Calculated properties

Q: What does r2SCAN give for an In atom (bonded to 5 O; 2.57 Å from the defect) at interstitial H (charge -1; as H on metal; nearest metals In at 1.7 Å, Ga at 2.4 Å, In at 2.6 Å, In at 3.1 Å and In at 3.2 Å) in InGaZnO4 with an amorphous structure (remark: such values missed their lab check, which had only other elements; a learned potential made the glass; usually not the lowest form at this charge)?
A: The quadrupole coupling C_Q of ¹¹⁵In is -211 MHz and the field-gradient asymmetry η is 0.73.

Q: What does PBEsol on HSE06 geometries give for a scandium interstitial (Sc_i) in diamond cubic Si (charge 0, spin 3/2, about Td symmetry, nucleus: Sc with 10 Si at 2.50 to 2.79 Å, part of the defect and with the most spin) (remark: not checked against measurements; the ground state is unsure; sensitive to the k-mesh)?
A: The quadrupole coupling eQVzz/h of ⁴⁵Sc is 0.00 MHz.

Q: What does transition-state theory on ωB97M-V//r2SCAN+rVV10 give for the reaction O-H* + MoO2Br2 → O-MoO2Br* + HBr on amorphous SiO2 with 4.1 OH per nm² (1.45 nm² cell, gas at 10 Pa) (remark: r2SCAN+rVV10 missed its lab check on sticking probabilities; one patch of a glass that a learned potential made; the slab has a lower form)?
A: The Arrhenius activation energy of the reaction from the adsorbed state (250 °C) is 0.75 eV, the log10 of the rate constant of the reaction from the adsorbed state in s⁻¹ (250 °C) is 5.3, the log10 of the reverse rate constant in s⁻¹ (250 °C) is 9.0 and the log10 of the reaction probability per collision (250 °C) is -5.2.

Q: What does r2SCAN+rVV10 give for the reaction MoCl5 → MoCl4* + Cl* at a full inhibitor layer of butylphosphonic acid (bound by BuPO3H2 + OH* → PC4H10O3* + H2O; 3.3 per nm²) on a-HfO2 slab with 6.7 surface OH per nm² (1.19 nm² cell) (remark: an unconfirmed saddle; one patch of a glass that a learned potential made)?
A: The Bader charge of the reacting O atom at the transition state is -1.17 e, the Bader charge of the reacting Hf atom at the transition state is 2.69 e, the Bader charge of the reacting Mo atom at the transition state is 2.22 e and the Bader charge of the reacting Cl atom at the transition state is -0.65 e.

Task: estimate the optB88-vdW//rev-vdW-DF2 result for the reaction SiHOH* → OH* + SiH* on Ru(10-11) (remark: the same calculation in rev-vdW-DF2 missed its lab check).
Answer: activation barrier from the adsorbed reactant 0.71 eV

Q: What does r2SCAN+rVV10 on rescaled r2SCAN geometries give for a chlorine interstitial (Cl_i) in cubic Mo (Im-3m, #229) (under 1 bar each of HCl and H2, if no compound forms) (remark: not checked against measurements)?
A: The log10 of the solubility in Cl atoms per host atom (100 °C) is -100.2, the log10 of the solubility in Cl atoms per host atom (400 °C) is -57.7 and the log10 of the solubility in Cl atoms per host atom (800 °C) is -37.8.

Q: What does PBEsol on HSE06 geometries give for a nitrogen interstitial (N_i) in wurtzite AlN (P6_3mc, #186) (charge +1, spin 1, about Cs symmetry, nucleus: Al with 4 N at 1.87 to 1.90 Å, 4.46 Å from the atom with the most spin, mean of 2 alike) (remark: the isotropic part lacks core polarization)?
A: The isotropic ²⁷Al hyperfine coupling a is 4.06 MHz and the axial ²⁷Al hyperfine coupling b (A∥ = a + 2b) is 0.62 MHz.

Task: estimate the a collision-limit estimate on r2SCAN-D4//PBE0-D3(BJ) result for the gas-phase reaction IrCp(CO)(thf) → IrCp(thf) + CO (thf: tetrahydrofuran) (remark: not checked against measurements).
Answer: log10 of an upper bound on the high-pressure rate constant in s⁻¹ (200 °C) -14.1, log10 of an upper bound on the high-pressure rate constant in s⁻¹ (300 °C) -8.4 and log10 of an upper bound on the high-pressure rate constant in s⁻¹ (400 °C) -4.3